Simulation summary

Compound, Symmetry, System, Functional, Remark, Result
Se3 Te1 Ti1 Zr1, P3m1, "Ga on the Ti site (GaTi), 1 in every 4 substituted", r2SCAN+D3(BJ), -, energy of substitution 2.6 eV
L12 Pt3Ag, -, "erbium replacing silver, 1 in 8", HSE06, -, DOS near EF (about ±0.4 eV) 0.733 states/eV per atom; spin polarization near the Fermi level -14.19 %; net magnetic moment of the simulation cell (spin only) 4.316 μB; maximum local spin moment 3.172 μB
CaS2, Immm, -, MACE-MPA-0 (machine-learned potential), -, average volume per atom 24 Å³ per atom
Ge1 Si7 Ta1 W3, P4mm, -, HSE06, -, elastic modulus C33 530.5 GPa; elastic modulus C44 220.8 GPa; Poisson's ratio (Hill) 0.196
C1 Ti1 V1, R3m, "(112̄0) surface, film 6.0 angstroms in thickness", PET-OMAD-S (machine-learned potential), -, E_surf 3.2 J/m2
Cd1 Mg1 Se1 Te1, Cc, "(010) surface, film 17.6 angstroms in thickness", HSE06, -, electron affinity 3.7 eV
Ti4AgIn3, Fmmm, "Cd substituting for In (next to 4 Ag and 8 Ti), 1 in 12", r2SCAN+SOC, doubtful: it includes the strain energy of another functional's geometry, energy of substitution 0.6 eV
Zr2NbIn, P4/mmm, -, r2SCAN+D3(BJ), -, average volume per atom 21 Å³ per atom
Ir2Cu3Al3, P3m1, "(11-20) surface, 10.4 Å film", GGA-PBEsol, -, DOS near EF (about ±0.2 eV) 0.433 states/eV per atom
Mo1 N1 Ta1, P4/nmm, "Zr on the Ta site (ZrTa), 1 in every 8 substituted", GGA-PBEsol, -, DOS near EF (about ±0.4 eV) 0.281 states/eV per atom
Ca1 F12 Ni4 Sr1, C2/m, -, r²SCAN, -, average volume per atom 13 Å³ per atom
Ag4TiTe4, I-42m, "Hf substituting for Ti, 1 in 4", HSE06, doubtful: it includes the strain energy of another functional's geometry, energy of substitution -0.5 eV
Pd4 Zr3, R3̄, "Ni on the Pd site (NiPd) (site 2 of 3), 1 in every 16 substituted", MACE-MPA-0 (machine-learned potential), -, energy of substitution 0.9 eV
Fe3 Mn1, I4/mmm, "(100) surface, film 6.9 angstroms in thickness", MEAM (force field), -, E_surf 2.1 J/m2
Al2 C1 V3, P4₁32, -, HISS, -, DOS near EF (about ±0.4 eV) 0.332 states/eV per atom
Cl6 Li1 Na2 Rh1, R3, "neutral interstitial Rh (Rhᵢ), 30-atom supercell, elemental reference states", optB88-vdW, doubtful: it includes the strain energy of another functional's geometry, defect formation enthalpy ΔHf 2.5 eV
Al1 Ca3 Na3 P4, P6₃mc, "Sb on the P site (SbP) (4-fold site), 1 in every 16 substituted", LDA, doubtful: it includes the strain energy of another functional's geometry, energy of substitution 0.4 eV
Zr2TiAl3, P63/mmc, "(10-10) surface, 4.7 Å film", r²SCAN, -, vacuum work function 3.9 eV
Ag1 As5 Ba8, I4̄, "Ge on the As site (GeAs) (site 1 of 2), 10% Ge-doped", B1WC, "doubtful: differences from other cells or methods may come from unequal k-meshes, smearings or other settings", maximum local spin moment 0.229 μB
S1 Se1 Te1 Zn3, Pm, "Bi on the Te site (BiTe) (site 1 of 2), 1 in every 4 substituted", r²SCAN, doubtful, energy of substitution 2.1 eV
CdI2-type vanadium(II) bromide, P3̄m1, "free-standing 2D crystal, 1 monolayer", MS0, not the ground state, ionization potential (IP) 5.3 eV
Au3 Co2 Hf3, P6̄2m, "(101̄0) surface, film 6.0 angstroms in thickness", PBEsol+DMFT, -, maximum long-time d-shell magnetic moment in the paramagnetic phase 0.216 μB; maximum equal-time d-shell moment 1.442 μB; m*/m_band 1.191
MgIr2, P63/mmc, -, HSE06, -, computed band-gap energy 0.0 eV
N2 Zr3, R3̄c, "neutral missing N atom (VN), supercell size: 30 atoms", LDA, -, DOS near EF (about ±0.4 eV) 0.573 states/eV per atom
Ag4 Ba3 La1, P4/mmm, "(110) surface, film 13.9 angstroms in thickness", optB88-vdW, doubtful: it includes the strain energy of another functional's geometry, E_surf 0.8 J/m2
As4 Ga4 Hg1 S1, Cm, "neutral missing Ga atom (VGa) (site 3 of 4), 30-atom supercell, elemental reference states", PET-OMat-S (machine-learned potential), -, defect formation enthalpy ΔHf 3.2 eV
Ca4 Ir1 Zn1, C2/c, "(001) surface, film 11.0 angstroms in thickness", HSE06, -, computed band-gap energy 0.0 eV
Hf4 O1, Pm3̄m, "Ti on the Hf site (TiHf) (14-fold site), 1 in every 32 substituted", optB88-vdW, doubtful: it includes the strain energy of another functional's geometry, energy of substitution 0.1 eV
fluorite-type PtSn₂, -, "Ge on the Pt site (GePt), 1 in every 8 substituted", r2SCAN+SOC, doubtful, DOS near EF (about ±0.4 eV) 0.414 states/eV per atom
Si1 Ti1 W1, Pnma, "(100) surface, film 10.0 angstroms in thickness", GGA-PBEsol, -, computed band-gap energy 0.0 eV
Co1 Ti4, I4/m, "Ir on the Co site (IrCo), 1 in every 5 substituted", r²SCAN, -, energy of substitution -1.8 eV
Zr5Cu2Al, I4/mmm, "(100) surface, 8.6 Å film", GGA-PBEsol, -, E_surf 1.8 J/m2